Computed values

Formula	Space group	Case	Theory	Result
orthorhombic GaLaPd	Pnma, orthorhombic	-	r²SCAN	nearest neighbours (Pd–Ga) 2.67 Å; nearest neighbours (La–Pd) 2.92 Å
orthorhombic RuV6W	Amm2, orthorhombic	-	r²SCAN	mean Bader charge (V) 0.47 e; mean Bader charge (W) -1.16 e; mean Bader charge (Ru) -1.66 e
EuAmZrVO6	Cm	-	r2SCAN+U	field gradient Vzz (Zr) -2.74 ×10²¹ V/m²; field gradient's asymmetry (Zr) 0.78; quadrupole coupling size (Zr) 11.7 MHz; highest NQR line (Zr) 3.20 MHz; field gradient Vzz (V) 7.52 ×10²¹ V/m²; field gradient's asymmetry (V) 0.07
tetragonal GaMg4Sn5	P4/mmm, tetragonal	-	r²SCAN	shear modulus 11.6 GPa; Young's modulus 32.2 GPa; Poisson ratio 0.39; density 5.39 g/cm³; hydrostatic bulk modulus 50.4 GPa; universal anisotropy index 1.0
trigonal HgMoO6Ti	P3, trigonal	-	r²SCAN	electron density of states mass 1.8 m_e; effective density of conduction states at 300 K 6e+19 per cm³; distance to the next conduction band 0.86 eV; hole mass 1.2 m_e; hole density of states mass 3.5 m_e; effective density of valence states at 300 K 1.6e+20 per cm³
MnSnTeO6	P-31c	-	HSE06	calculated least direct gap 2.93 eV; calculated band gap with spin-orbit coupling 2.93 eV
TlFeBr4	I41/amd	-	HSE06	sizes of the largest moments within atomic spheres (Fe) 3.92 μB; sizes of the largest moments within atomic spheres (Br) 0.13 μB
hexagonal Ca7H12I2	P-6, hexagonal	-	r²SCAN	electron mass (in the ab plane) 3.5 m_e; electron mass (along c) 2.7 m_e
monoclinic CuO6SeZn2	C2/c, monoclinic	-	r2SCAN+U	formation energy -1.12 eV/atom
Ca2Ni3IrGa4	P-4m2	-	r²SCAN	volume 16.8 Å³/atom
rhombohedral In2MnO6Sn	R-3, rhombohedral	-	r2SCAN+U	volume 13.1 Å³/atom
tetragonal NiPd4Sc5	P4/mmm, tetragonal	-	r²SCAN	shear modulus 42.5 GPa; Young's modulus 114 GPa; Poisson ratio 0.34; density 6.76 g/cm³; hydrostatic bulk modulus 120 GPa; universal anisotropy index 0.03
trigonal IrLaO6Sc	P-31c, trigonal	-	r²SCAN	bulk modulus 137 GPa
tetragonal In2Mg2Sr	P4/nmm, tetragonal	-	r²SCAN	absorption of a small sphere in water (400 to 700 nm) 17 μm²/μm³; absorption of a small sphere in water (700 to 1350 nm) 6.9 μm²/μm³
orthorhombic B4Mo3Ru10Sc3	Amm2, orthorhombic	99Ru Mössbauer spectrum	r²SCAN	mean isomer shift against Ru metal -0.10 mm/s
orthorhombic BaGeNi	Pnma, orthorhombic	-	r²SCAN	states at the Fermi level 0.65 per eV per atom